formula  system  theory  remark  result
Ir(111) slab with a p(2×2) array of O adatoms in threefold fcc positions (¼ monolayer)  Cl atom (bonded to Ge; 4.0 Å above the adsorbate-free surface's top heavy atom) of intact adsorbed GeCl4, coverage 0.98 × 10¹⁴ cm⁻²  PBEsol ΔSCF on r2SCAN+rVV10 geometries  its lab check passed, but had no case like this; at best metastable, as a reacted form is lower  core-level Cl 2p3/2 binding energy (from the Fermi level, calibrated to one measured line) 198.06 eV
wurtzite ZnO(10-10) face after fluorination to 11.9 F atoms per nm²  Cl atom (bonded to 2 Zn of the surface) of reacted BCl3 (split into BCl2 (on O) and Cl (on Zn)), coverage 0.75 × 10¹⁴ cm⁻²  PBEsol ΔSCF on r2SCAN+rVV10 geometries  its lab check passed, but had no case like this; the surface is metastable, as it has a lower form; other products may be lower  core-level Cl 2p3/2 binding energy (from the vacuum level of the adsorbate-free surface, calibrated to one measured line) 205.64 eV
(-111) face of monoclinic-phase HfO2 hydroxylated to 2.3 terminal and 2.3 bridging OH nm⁻² with 2.3 coadsorbed H2O nm⁻²  Cl atom (bonded to Hf of the surface; accepting 3 H bonds from O) of reacted HCl (split into Cl (on Hf) and H (on O)), coverage 0.76 × 10¹⁴ cm⁻²  HSE06 ΔSCF on r2SCAN+rVV10 geometries  its lab check passed, but had no case like this; other products may be lower  core-level Cl 2p3/2 binding energy (from the vacuum level of the adsorbate-free surface, calibrated to one measured line) 203.36 eV
Si(100)-(2×1), with one OH and one H on each dimer, and every OH on the same side of the row  Cl atom (bonded to Nb; Cl-Nb 2.33 Å; one of 4 alike) of intact adsorbed NbCl5, coverage 0.85 per nm²  PBEsol ΔSCF on r2SCAN+rVV10 geometries  its lab check passed, but had no case like this; the surface is metastable, as it has a lower form; less sure, as electrons probably drifted into a level that the hole pulls down  core-level Cl 2p3/2 binding energy (from the vacuum level of the adsorbate-free surface, calibrated to one measured line) 203.27 eV
β-Si3N4(10-10) with 4.5 NH2 and 4.5 NH per nm²  Cl atom (bonded to Si; one of 2 alike) of intact adsorbed SiH2Cl2, coverage 0.76 per nm²  HSE06 ΔSCF on r2SCAN+rVV10 geometries  its lab check passed, but had no case like this  core-level Cl 2p3/2 binding energy (from the vacuum level of the adsorbate-free surface, calibrated to one measured line) 202.15 eV
bare (111)-oriented palladium surface  Cl atom (bonded to Mo, and to Pd of the surface; one of 2 alike) of intact adsorbed MoO2Cl2, coverage 0.95 × 10¹⁴ cm⁻²  r2SCAN ΔSCF on r2SCAN+rVV10 geometries  its lab check passed, but had no case like this; at best metastable, as a reacted form is lower  core-level Cl 2p3/2 binding energy (from the Fermi level, calibrated to one measured line) 198.18 eV
hydroxylated (010) face of beta-Ga2O3 bearing 5.8 terminal and 5.8 bridging OH groups per square nanometer  Cl atom (in Cl3Zr; bonded to Zr; one of 2 alike) of the adsorbed product of the step O-H* + ZrCl4 → O-ZrCl3* + HCl, coverage 0.73 × 10¹⁴ cm⁻²  PBEsol ΔSCF on r2SCAN+rVV10 geometries  its lab check passed, but had no case like this; the product may have lower forms  core-level Cl 2p3/2 binding energy (from the vacuum level of the adsorbate-free surface, calibrated to one measured line) 203.27 eV
α-cristobalite SiO2(101) with 4.9 single silanols per nm²  Cl atom (in C6H18Cl2GeSbSi2; bonded to Ge; accepting an H bond from O; one of 2 alike) of the adsorbed product of the step O-GeCl3* + Sb(SiMe3)3 → O-GeCl2(Sb(SiMe3)2)* + SiMe3Cl (earlier: GeCl4 binds at O-H and loses Cl as HCl), coverage 0.61 per nm²  HSE06 ΔSCF on r2SCAN+rVV10 geometries  its lab check passed, but had no case like this; the product may have lower forms; less sure, as electrons probably drifted into a level that the hole pulls down  core-level Cl 2p3/2 binding energy (from the vacuum level of the adsorbate-free surface, calibrated to one measured line) 205.15 eV
hydroxylated m-ZrO2(-111) at a bridging OH coverage of 4.5 nm⁻²  Cl atom (in C10H10ClHf; bonded to Hf; accepting an H bond from O) of reacted HfCp2Cl2 (split into C10H10ClHf (on O) and Cl (on Zr)), coverage 0.75 × 10¹⁴ cm⁻²  HSE06 ΔSCF on r2SCAN+rVV10 geometries  its lab check passed, but had no case like this; other products may be lower  core-level Cl 2p3/2 binding energy (from the vacuum level of the adsorbate-free surface, calibrated to one measured line) 203.73 eV
hydroxylated α-Al2O3(0001) slab carrying 15.3 bridging OH groups per square nanometer of surface  Cl atom (in Cl3HOW; bonded to W; one of 3 alike) of the adsorbed product of the step O-WCl4* + H2O → O-WCl3(OH)* + HCl (earlier: WCl5 binds at O-H and loses Cl as HCl), coverage 0.73 × 10¹⁴ cm⁻²  HSE06 ΔSCF on r2SCAN+rVV10 geometries  its lab check passed, but had no case like this; the product may have lower forms  core-level Cl 2p3/2 binding energy (from the vacuum level of the adsorbate-free surface, calibrated to one measured line) 202.17 eV
bare (0001)-oriented cobalt surface  Cl atom (in Cl3OW; bonded to W, and to 2 Co of the surface) of reacted WOCl4 (split into Cl3OW (on Co) and Cl (on Co)), coverage 1.19 × 10¹⁴ cm⁻²  r2SCAN ΔSCF on r2SCAN+rVV10 geometries  its lab check passed, but had no case like this; other products may be lower  core-level Cl 2p3/2 binding energy (from the Fermi level, calibrated to one measured line) 198.81 eV
bare Ge(100), with buckled dimers (p(2×2))  Cl atom (bonded to Al; one of 2 alike) of intact adsorbed AlCl3, coverage 0.78 per nm²  PBEsol ΔSCF on r2SCAN+rVV10 geometries  its lab check passed, but had no case like this  core-level Cl 2p3/2 binding energy (from the vacuum level of the adsorbate-free surface, calibrated to one measured line) 203.58 eV